Simulation summary

We ran transition-state theory with Eckart tunneling on CCSD(T)//ωB97X-D3(BJ) on the gas-phase oxidative addition of H2O to Cu(acac) giving CuH(acac)(OH) (acac: acetylacetonate) (remark: the same calculation in ωB97M-V missed its lab check on rates; in ωB97M-V at 300 °C it's limited by the product's own Gibbs energy, so only an upper bound; a species has a lower, rearranged form; may be far slower at low pressure; its basis overbinds saddles with such heavy atoms, so the barrier is probably too low) and found that its log10 of the rate constant in cm³ molecule⁻¹ s⁻¹ (100 °C, high-pressure limit) is -24.3, its log10 of the rate constant in cm³ molecule⁻¹ s⁻¹ (200 °C, high-pressure limit) is -22.0, its log10 of the rate constant in cm³ molecule⁻¹ s⁻¹ (300 °C, high-pressure limit) is -20.4 and its log10 of the rate constant in cm³ molecule⁻¹ s⁻¹ (400 °C, high-pressure limit) is -19.3.
When polar orthorhombic (Pca21) Hf0.5Zr0.5O2 with Sr on 6.25% of the cation sites and Nb on 12.5% of the cation sites (σ = 0, Hf13Zr13Nb4Sr2O64 SQS (one configuration), homogeneous P reversal through P4_2/nmc) is calculated with HSE06 on r2SCAN+rVV10 geometries, the calculated band gap (at the transition state) is 4.5 eV.
When C2H4* on Al-terminated D0₂₃ (tI16) ZrAl3(110) is calculated with detailed balance with unit sticking on RPBE//rev-vdW-DF2 (remark: the same calculation in rev-vdW-DF2 missed its lab check on binding energies), the log10 of the desorption rate constant in s⁻¹ (200 °C) is 11.2, the log10 of the desorption rate constant in s⁻¹ (300 °C) is 12.1 and the log10 of the desorption rate constant in s⁻¹ (400 °C) is 12.8.
We ran r2SCAN with HSE06 band edges on Rh substituting for Al in CuAu-I GaAlAs2 (alloy with an ordered atomic arrangement) (remark: a charge may not be stable) and found that its highest stable charge is 2 e and its lowest stable charge is -2 e.
We ran LDA on oxygen-deficient ferroelectric o-phase Hf0.5Zr0.5O2 (Pca2_1), uncompensated, O-site vacancy fraction 1.56% ((111) epitaxial film, biaxial strain of -2%, alloy modelled by one Hf16Zr16O63 SQS, spatially uniform switching by oxygen transit through the metal planes, via Pbcm) (remark: the same calculation in r2SCAN+rVV10 missed its lab check; real films switch at far lower fields) and found that its intrinsic coercive field from the path's steepest slope (forward) is 16.7 MV/cm and its intrinsic coercive field from the path's steepest slope (backward) is 15.7 MV/cm.
When the etch step H2O2(g) → H2O (near the surface, with no covalent bond to it) + O (on the site's own Si and its neighbour H), with the surface's Si-H parted (the first reaction of H2O2 near the Si-Si back bond of (*Si)(*SiH)2SiH) on H-Si(110) surface with each top Si atom singly terminated (1.25 nm² supercell) is calculated with transition-state theory on RPBE//r2SCAN+rVV10 (remark: r2SCAN+rVV10 missed its lab check on barriers; another bond may react more easily), the log10 of the rate of crossing the barrier in s⁻¹ (from the gas at 1 Torr, per free site, 25 °C) is -11.9, the log10 of the rate of crossing the barrier in s⁻¹ (from the gas at 1 Torr, per free site, 250 °C) is -5.5 and the log10 of the rate of crossing the barrier in s⁻¹ (from the gas at 1 Torr, per free site, 600 °C) is -1.8.
When Ru substituted on the Co site at the CoSi2 (fluorite) Σ3 (112)[1-10] symmetric tilt boundary (solute coverage of 2.89 nm⁻²) is calculated with LAK + Landauer transport (remark: the same calculation in r2SCAN missed its lab check on pure metals' clean boundaries; may not be converged), the specific resistance added to the clean boundary's is 0.2 fΩ m², the specific resistance is 2.00 fΩ m², the mean electron reflection probability is 61.8 % and the Landauer conductance per area is 0.3083 ×10¹⁵ S/m².
When a pair made of Si substituting for Hf and a vacant O site in HfZrO4 [No. 7] (polar orthorhombic phase, Hf and Zr in alternate (001) planes, charge -1, spin 1/2, on the O site with 2 Hf and 1 Zr at a mean 2.11 Å, about C1 symmetry, nucleus: Hf with 6 O at 2.01 to 2.28 Å, 3.29 Å from the atom with the most spin) is calculated with r2SCAN on HSE06 geometries (remark: the isotropic part lacks core polarization), the isotropic ¹⁷⁷Hf hyperfine coupling a is 21.7 MHz and the axial ¹⁷⁷Hf hyperfine coupling b (A∥ = a + 2b) is 2.60 MHz.
When Pd substituting for Sn in cassiterite (SnO2) (charge +1, spin 1/2, about C2v symmetry, nucleus: O with 1 Pd at 1.95 Å and 2 Sn at 2.27 Å, with the most spin) is calculated with HSE06, the isotropic ¹⁷O hyperfine coupling a is -57.9 MHz, the axial ¹⁷O hyperfine coupling b (A∥ = a + 2b) is -116 MHz, the quadrupole coupling eQVzz/h of ¹⁷O is -9.26 MHz, the field-gradient asymmetry η is 0.80, the net spin on the atom (in its Voronoi cell) is 0.778 electrons and the net s spin on the atom (in its PAW sphere) is 0.013 electrons.
We ran HSE06 on r2SCAN geometries on an O atom (neighbours Zn at 2.01 Å (which has 4 O), Zn at 2.04 Å (4 O), In at 2.13 Å (5 O), In at 2.15 Å (5 O); 3.94 Å from the defect) at an O vacancy holding one H (charge +1; as H on metal; the missing O was bonded to 3 In; nearest metals In at 1.9 Å, In at 2.3 Å, In at 2.6 Å, Zn at 3.3 Å and Zn at 3.3 Å) in amorphous In-Zn-O with In:Zn = 1:1 (remark: such values missed their lab check; a learned potential made the glass; includes a lasting rearrangement of the glass) and found that its quadrupole coupling C_Q of ¹⁷O is 3.22 MHz and its field-gradient asymmetry η is 0.53.
We ran LDA on polar orthorhombic Hf0.5Zr0.5O2 (space group 29) with cation-site Ca at 6.25% and compensating O vacancies on 3.12% of the O sublattice (biaxially strained (-2%) (111) film, single Hf15Zr15Ca2O62 SQS, coherent polarization reversal by exchange of the polar and nonpolar spacer layers) (remark: not checked against measurements) and found that its switching barrier is 62.6 meV per formula unit, its energy of the reversed state relative to the start, with the dopants left in place is 56.6 meV per formula unit and its spontaneous polarization (half the charge switched along c) is 51.3 μC/cm².
We ran r2SCAN on HSE06 geometries on Mg substituting for B in c-BN (charge 0, spin 1/2, about C3v symmetry, nucleus: B with 4 N at 1.55 to 1.57 Å, 2.74 Å from the atom with the most spin, mean of 3 alike) (remark: in a test radical the isotropic part was over 25% off the all-electron value) and found that its isotropic ¹¹B hyperfine coupling a is -4.98 MHz and its axial ¹¹B hyperfine coupling b (A∥ = a + 2b) is 0.45 MHz.
We ran HSE06 on V_O defect in amorphous In-Sn oxide, In/Sn = 5/1 (remark: a learned potential made the glass; probably too shallow; leaves out levels buried in the valence band; some of its traps are shallow in r2SCAN, and may ionise in a larger cell) and found that its standard deviation over sites of the filled Kohn-Sham defect level (charge 0) is 0.24 eV.
When an O atom (of a hydroxyl; neighbours In at 2.10 Å (which has 5 O), In at 2.23 Å (5 O), In at 2.36 Å (6 O); H at 1.018 Å; 1.02 Å from the defect) at an O vacancy holding two H (charge +2; as one H on metal and a hydroxyl; the missing O was bonded to 2 In and 1 Zn; nearest metals Zn at 1.9 Å, In at 2.3 Å, In at 2.5 Å, Zn at 2.7 Å and In at 3.4 Å) in amorphous In-Zn-O with In:Zn = 5:1 is calculated with HSE06 on r2SCAN geometries (remark: such values missed their lab check; a learned potential made the glass; the sign means little, as η is near 1), the quadrupole coupling C_Q of ¹⁷O is 3.56 MHz and the field-gradient asymmetry η is 0.97.
When the open step along [11-2] on the Ti-ended (111) surface of TiN [Fm-3m] (unreconstructed, one layer high, from the vicinal (375) surface with terraces 7.4 Å wide, lowest-energy edge termination in PBEsol at midway chemical potentials, whose least coordinated atom is Ti with 3 neighbours, with 1 more N atom per period than the crystal and its terraces would have, mean over the Ti atoms with 3 neighbours within 2.53 Å) is calculated with PBEsol, the outward displacement from the bulk site (normal to the vicinal surface) is -0.15 Å, the mean change in its bond lengths from the bulk is -5.4 % and the centre of its occupied d states (relative to the Fermi level) is -2.72 eV.
When an O atom (bonded to 2 In and 1 Ga; 3.23 Å from the defect) at an O vacancy (charge +2; the missing O was bonded to 1 In, 1 Ga and 2 Zn; nearest metals In at 2.2 Å, Zn at 2.3 Å, Ga at 2.5 Å, Zn at 2.6 Å and In at 3.6 Å) in a-InGaZnO (In:Ga:Zn = 3:2:1) is calculated with r2SCAN (remark: not checked against measurements; a learned potential made the glass; includes a lasting rearrangement of the glass; without the cell's charged background, about 0.2 eV higher per unit of positive charge; with the core hole its sign may differ), the initial-state O 1s binding-energy shift (relative to its element's mean in the defect-free film) is 0.50 eV and the initial-state O 1s binding-energy shift (relative to the same atom without the defect) is 0.17 eV.